Simulation summary

Compound & Space group & Case & Functional & Remark & Result \\
\hline
wz-Al$_{0.75}$Sc$_{0.25}$N with Zr and compensating vacancies on 6.25% and 2.08% of the cation lattice sites, respectively & - & biaxially strained (+2%) (0001) film, single Al$_{32}$Sc$_{12}$Zr$_{3}$N$_{48}$ SQS, coherent polarization reversal through the layered hexagonal phase & r²SCAN & the same calculation in r2SCAN+rVV10 missed its lab check; real films switch at far lower fields & intrinsic coercive field from the path's steepest slope (forward) 13.8 MV/cm; intrinsic coercive field from the path's steepest slope (backward) 13.0 MV/cm \\
Ga$_{2}$O$_{3}$ with an amorphous structure & - & O atom (bonded to 3 Ga; 2.50 Å from the defect) at interstitial H (charge -1; as H on metal; nearest metals Ga at 1.6 Å, Ga at 2.5 Å, Ga at 3.0 Å, Ga at 3.2 Å and Ga at 3.3 Å) & r²SCAN & not checked against measurements; a learned potential made the glass; usually not the lowest form at this charge; includes a lasting rearrangement of the glass; without the cell's charged background, about 0.2 eV higher per unit of positive charge; with the core hole its sign may differ & initial-state O 1s binding-energy shift (relative to its element's mean in the defect-free film) 0.21 eV; initial-state O 1s binding-energy shift (relative to the same atom without the defect) -0.05 eV \\
2H-WS2 (P63/mmc) with Mo on 4.17% of the W sites (7.7×10²⁰ cm⁻³) & - & bulk layered crystal, periodic array of neutral dopants, at the undoped r2SCAN+rVV10 lattice, no spin-orbit coupling & LAK on r2SCAN+rVV10 geometries & not checked against measurements & band velocity relative to the undoped band's (corrected for the array's band folding, conduction band, at the level that one electron per dopant would reach) 0.99; spectral weight kept by the unfolded band (conduction band, at the level that one electron per dopant would reach) 97 %; share of the band on Mo (conduction band, at the level that one electron per dopant would reach) 4.2 %; share of the band on the replaced atom before doping (conduction band, at the level that one electron per dopant would reach) 3.1 % \\
Si$_{2}$Cl$_{6}$ on aminated m-HfO$_{2}$(001) (3.8 bridging NH$_{2}$ and 3.8 bridging OH per nm²) & - & molecular adsorption, coverage 0.95 nm⁻² & rev-vdW-DF2//r2SCAN+rVV10 & not checked against measurements; the surface is metastable, as it has a lower form & adsorption energy (negative if bound) -1.31 eV \\
H interstitial in amorphous InGaZnO$_{4}$ & - & realization no. 5 of the 168-atom cell, electron chemical potential at the CBM, atomic reference ½H$_{2}$ & HSE06 (relaxed in HSE06) & a learned potential made the glass; the activation energy is too high, to judge by measurements & lowest formation energy plus long-range migration barrier (charge +1) 0.26 eV \\
(101) surface of α-cristobalite SiO$_{2}$ with 4.9 Q³ silanols/nm² & - & band of the O-H stretch of OH bonded to Si (one mode per cell) at the reacting site before the step O-MoOCl3* + H2O → O-MoOCl2(OH)* + HCl (earlier: MoOCl4 binds at O-H and loses Cl as HCl), computational cell 1.6 nm² in area & GGA-PBEsol & not checked against measurements; rough, from few k-points & infrared intensity (per cell, summed over both in-plane directions) 170 km/mol \\
zinc-blende ZnSe & F-43m & F on Se's site, charge +1, F relaxed off the site, no free-carrier scattering, 1e20 defects/cm³ & PBEsol (partly with r2SCAN force constants) + T-matrix and Boltzmann transport & the same calculation in r2SCAN missed its lab check on dopants that give free carriers; the defect's scattering is probably a little low; rough, as a distortion around the defect is nearly unstable & lattice thermal conductivity at 300 K (free paths limited by boundaries to 20 nm) 2.82 W/(m K); lattice thermal conductivity at 300 K (free paths limited by boundaries to 100 nm) 4.38 W/(m K); lattice thermal conductivity at 300 K (free paths limited by boundaries to 1000 nm) 6.18 W/(m K) \\
RuSi & Pm-3m & free-standing 1.44 nm thick (110) film, 7 atomic layers, 300 K, current along [001], by projection on atomic spheres & r²SCAN & - & share of the ballistic conductance (layer 1 from the top, Ru/Si) 24.4 %; share of the ballistic conductance (layer 2 from the top, Ru/Si) 10.7 %; share of the ballistic conductance (layer 3 from the top, Ru/Si) 10.3 %; share of the ballistic conductance (layer 4 from the top, Ru/Si) 9.2 % \\
slab model of the monoclinic Hf$_{0.5}$Zr$_{0.5}$O$_{2}$ (111) surface (P21/c, free-standing, 6 cation layers) & - & Hf and Zr in alternate planes, bare, doped with 1 Ge for Hf per 49 Å² cell, dopants in the outermost cation layer & r2SCAN+rVV10 & not checked against measurements; includes a lasting rearrangement of the host; the k-mesh can miss a band edge & ionisation energy (face near the dopants) 7.42 eV; ionisation energy (far face) 7.04 eV; electron affinity (face near the dopants) 3.31 eV; electron affinity (far face) 2.94 eV; calculated band gap (counting any surface states) 4.11 eV \\
CuAl$_{2}$ & I4/mcm & platinum diffusing by the vacancy mechanism, from substitutional Pt on the Al sublattice plus an Al vacancy, the most stable pair having Pt on an Cu site & PBEsol on r2SCAN geometries & not checked against measurements; activation energies built on it missed their lab check & migration barrier (along [001]) 0.88 eV; upper bound on the migration barrier (in all three dimensions) 1.08 eV; top of the highest hop in which the guest moves (above the lowest guest-vacancy pair) 0.88 eV \\
the gas-phase protolysis AlCl3 + PH3 → Al(PH2)Cl2 + HCl & - & - & ωB97M-V//ωB97X-D3(BJ) & - & Eckart tunneling factor at the highest transition state (100 °C) 1; Eckart tunneling factor at the highest transition state (200 °C) 1; Eckart tunneling factor at the highest transition state (300 °C) 1; Eckart tunneling factor at the highest transition state (400 °C) 1 \\
one O atom on free-standing graphene with a four-atom hole (one C and its three neighbours) whose 6 rim atoms each carry one H & - & - & HSE06-D3(BJ) on r2SCAN+rVV10 geometries & r2SCAN+rVV10 missed the one such barrier measured; partly strain, at r2SCAN+rVV10's lattice constant & energy relative to the free atom (at the transition state for passing through) -1.45 eV; energy relative to ½ O2 (at the transition state for passing through) 1.22 eV; energy relative to an adatom on the pristine sheet (at the transition state for passing through) 0.15 eV \\
scandium replacing one molybdenum atom 2.4 Å beneath the silicon-terminated (10$\bar{1}$1) face of hexagonal MoSi$_{2}$ & - & - & rev-vdW-DF2 & this method missed its lab check on pure metals & substitution energy (Sc taken from solid Sc, Mo returned to solid Mo) 0.41 eV; segregation energy (from the like site 4.6 Å deep, negative if this site is favored) 0.04 eV \\
ordered Hf$_{0.5}$Zr$_{0.5}$O$_{2}$ & Pc & C$_{O}$–Si$_{Hf}$ center, polar orthorhombic phase, Hf and Zr in alternate (001) planes, charge +1, spin 1/2, on the O site with 2 Hf and 1 Zr at a mean 2.11 Å, about C1 symmetry, nucleus: O with 1 Si at 1.66 Å and 2 Zr at 2.10 to 2.20 Å, 2.76 Å from the atom with the most spin & r2SCAN on HSE06 geometries & - & quadrupole coupling eQVzz/h of ¹⁷O -2.18 MHz; net spin on the atom (in its Voronoi cell) 0.029 electrons \\
amorphous In-Ga-Zn-O (In:Ga:Zn = 2:1:1) & - & O atom (neighbours Ga at 1.82 Å (which has 4 O), Zn at 2.08 Å (4 O), Zn at 2.09 Å (4 O), In at 2.26 Å (4 O); 2.1 Å from the defect) at an O vacancy (charge 0; the missing O was bonded to 1 In and 2 Ga; nearest metals In at 1.6 Å, Ga at 1.7 Å, Ga at 2.2 Å, Zn at 3.4 Å and Zn at 3.5 Å) & r2SCAN ΔSCF & not checked against measurements; a learned potential made the glass & core-level O 1s binding-energy shift (relative to its element's mean in the defect-free film) 0.29 eV \\
hydroxylated m-ZrO$_{2}$($\bar{1}$11) slab with 4.5 bridge-bonded OH per nm² of surface & - & surface Zr atom (bonded to 6 O, and to C of the adsorbate; 1.2 Å below the adsorbate-free surface's top heavy atom) beside the adsorbed product of the step O-Zr(NMe2)3* → O-Zr(NMe2)(NMeCH2)* + HNMe2 (earlier: Zr(NMe2)4 binds at O-H and loses NMe2 as HNMe2), coverage = 0.75/nm2 & r2SCAN ΔSCF on r2SCAN+rVV10 geometries & its lab check passed, but had no case like this; the product may have lower forms; less sure for a transition metal in a compound & core-level Zr 3d5/2 binding-energy shift (relative to the substrate's own line) -0.01 eV; initial-state part of the Zr 3d5/2 shift (relative to the substrate's own line) 0.09 eV; final-state (screening) part of the Zr 3d5/2 shift (relative to the substrate's own line) -0.10 eV \\
aqueous reaction of HF with SiF$_{3}$–NHSiH$_{3}$ (a molecular model of silicon nitride) to cleave the Si–N linkage & - & associative attack at 1 molar etchant, with 6 more water molecules included explicitly & PBE0-D3(BJ)/SMD//B3LYP-D4 & this method missed its lab check; ωB97M-V's Si-N barriers are far below those from measured etch rates & Gibbs energy barrier at 25 °C (largest rise from the reactants or any minimum reached first) 37.0 kJ/mol; log10 of the Eyring rate per bond in s⁻¹ (25 °C, 1 mol/L of etchant) 6.3 \\
diamond(111), with one H on each top C atom, after replacing 1.1 H per nm² by F & - & removal of one surface atom as CF(g), periodic surface cell, 0.88 nm² in area & HSE06//r2SCAN+rVV10 & not checked against measurements; an upper bound & removal energy (at the easiest site found, with any ligands taken from the surface) 10.11 eV \\
hydroxyl-terminated bixbyite In$_{2}$O$_{3}$(111) with 3.4 bridging OH groups per square nanometer & - & surface In atom (bonded to 5 O, and to O of the adsorbate; 1.7 Å below the adsorbate-free surface's top heavy atom; one of 2 alike) beside reacted acetic acid (split into C2H3O2 (on In) and H (on O)), coverage = 0.56/nm2 & r2SCAN+rVV10 & other products may be lower & shortest bond length In-O 2.10 Å; longest bond length In-O 2.28 Å; bond length In-O (to the adsorbate) 2.33 Å \\
TS of the ligand exchange W(CH$_{3}$)$_{6}$(g) + SiH$_{2}$Cl$_{2}$(g) → W(CH$_{3}$)$_{5}$Cl(g) + SiH$_{2}$ClCH$_{3}$(g) & - & reaction path with 2S+1 = 1 & ωB97X-D3(BJ) & - & W-C distance (breaking bond) 2.58 Å; W-C Mayer bond order (breaking bond) 0.43; Si-Cl distance (breaking bond) 2.17 Å; Si-Cl Mayer bond order (breaking bond) 0.78; W-Cl distance (forming bond) 2.60 Å; W-Cl Mayer bond order (forming bond) 0.52 \\
alpha-Al2O3 & R-3c & Ca on Al's site next to N on O's site, charge -1, spin 1/2, about C1 symmetry, nucleus: Ca with 5 O at 2.07 to 2.29 Å and 1 N at 2.31 Å, part of the defect, 2.31 Å from the atom with the most spin & PBEsol on HSE06 geometries & - & quadrupole coupling eQVzz/h of ⁴³Ca -4.35 MHz; net spin on the atom (in its Voronoi cell) 0.029 electrons \\
hydroxylated rutile SnO2(110), with 4.7 terminal OH and 4.7 bridging OH per nm² & - & etch step *Sn + *OH + HF(g) + HF(g) → *Sn-F + HF(g) + H2O(g) (HF turning OH into H2O, with a second HF as the proton's relay), 1.29 nm² cell & r2SCAN+rVV10 & sensitive to the slab's thickness & length of the new Sn-F bond in the product 1.99 Å \\
lone Bi adatom on stepped Rh(111) at the B step (triangular microfacet) & - & - & transition-state theory on RPBE with PBEsol's prefactor & the same calculation in r2SCAN+rVV10 missed its lab check on barriers & rate per path of hopping on the terrace (25 °C) 1.6e+09 s⁻¹; rate per path of hopping on the terrace (100 °C) 6.1e+09 s⁻¹; rate per path of hopping on the terrace (250 °C) 2.9e+10 s⁻¹ \\
bare, unpassivated (101) surface of the anatase polymorph of TiO$_{2}$ & - & C atom (bonded to 2 H and 2 C) of intact adsorbed EtCOOH, coverage = 0.86/nm2 & r2SCAN+rVV10 & - & shortest bond length C-H 1.09 Å; longest bond length C-H 1.10 Å; shortest bond length C-C 1.50 Å; longest bond length C-C 1.53 Å; height above the adsorbate-free surface's top heavy atom 3.0 Å \\
TiI4/SiCl4/H2 thermal ALD of TiSi2 on Si/Ti-terminated C54-TiSi2(131) (a < b < c axes) & - & doses: 10 Pa for 2 s then 100 Pa for 10 s then 100 Pa for 10 s, with 5 s purges & a mean-field microkinetic model on optB88-vdW//rev-vdW-DF2 (worse than guessing on published processes) & this model missed its lab check; some by-products' volatility is assumed; no growth of TiSi2; that may be false, as this functional puts deposition too far uphill & net Si growth per cycle (100 °C) 0.00 atoms/nm²; net Ti growth per cycle (100 °C) 0.00 atoms/nm²; net Si growth per cycle (200 °C) 0.00 atoms/nm²; net Ti growth per cycle (200 °C) 0.00 atoms/nm²; net Si growth per cycle (300 °C) 0.048 atoms/nm²; net Ti growth per cycle (300 °C) 0.048 atoms/nm² \\
hexagonal La$_{2}$O$_{3}$ & - & Cu$_{La}$, charge +1, spin 1/2, about C1 symmetry, nucleus: Cu with 4 O at 1.84 to 1.88 Å and 2 La at 3.21 Å, part of the defect, 3.65 Å from the atom with the most spin & r2SCAN on HSE06 geometries & not checked against measurements; a lower, rearranged state exists & quadrupole coupling eQVzz/h of ⁶³Cu 58.4 MHz \\
amorphous GeSe2 & - & one Ne atom, at one cell's lowest site, centred 3.36 Å from the nearest atom of the undisturbed glass, closest contact Ne to Se 3.37 Å & rev-vdW-DF2 on r2SCAN+rVV10 geometries & not checked against measurements; a learned potential made the glass & solution energy (from the free gas, negative if bound) -0.08 eV \\
H/Ge(100)-(2×1) at 1 ML coverage (one H on each dimerized Ge) & - & band of the scissor of CH2 bonded to C and N (mixed with the antisymmetric deformation of CH3 bonded to N; one mode per cell) at the reacting site after the step Ge-H* + Hf(NEtMe)4 → Ge-NEtMe* + HfH(NEtMe)3, computational cell 1.3 nm² in area & r2SCAN+rVV10 & the product may have lower forms & harmonic wavenumber 1458 cm-1; harmonic wavenumber with D in place of H 1051 cm-1 \\
Ta$_{2}$AlC & P6$_{3}$/mmc & indium diffusing by the vacancy mechanism, substitutional on the Al site, paired with V_Al & PBEsol on r2SCAN geometries & the same calculation in r2SCAN missed its lab check; diffusion in real samples may be far faster & activation energy of diffusion with equilibrium vacancies (against bulk Al) 3.58 eV \\
SiF on Si-terminated tetragonal WSi$_{2}$(112) with 4.8 preadsorbed Cl atoms per nm² & - & slab area 1.24 × 10⁻¹⁴ cm² per cell & rev-vdW-DF2 & - & net Bader charge on the adsorbate -0.12 e; work function change on adsorption 0.03 eV; highest harmonic wavenumber of the adsorbate 838 cm-1 \\
MgO & Fm$\bar{3}$m & Cr$_{Mg}$, charge +2, spin 1, about C2h symmetry, nucleus: Cr with 6 O at 1.92 to 1.99 Å, part of the defect and with the most spin & DD-PBE0 on HSE06 geometries & - & net spin on the atom (in its Voronoi cell) 1.996 electrons \\
amorphous In-Ga-Zn-O (In:Ga:Zn = 3:1:1) & - & In atom (bonded to 6 O; 3.92 Å from the defect) at an O vacancy with one H 4.0 Å away (charge -1; as H on metal; the missing O was bonded to 2 In and 2 Zn; the metals nearest to the vacant site are Ga at 1.6 Å, In at 1.6 Å, Zn at 2.1 Å, Ga at 3.2 Å and Zn at 3.4 Å) & LAK on r2SCAN geometries & such values missed their lab check, which had only other elements; a learned potential made the glass; it may ionize in a larger cell; metals trap two of the electrons, and in HSE06 such forms are almost never as stable as charge +1 & quadrupole coupling C_Q of ¹¹⁵In 158 MHz \\